We ran LAK on r2SCAN geometries on an In atom (bonded to 6 O; 3.08 Å from the defect) at interstitial H (charge +1; as a hydroxyl; nearest metals Ga at 2.5 Å, Zn at 2.5 Å, Zn at 2.5 Å, Zn at 2.6 Å and Ga at 3.0 Å) in amorphous InGaZnO4 (remark: such values missed their lab check, which had only other elements; a learned potential made the glass) and found that its ¹¹⁵In nuclear quadrupole coupling constant (C_Q) is -182 MHz.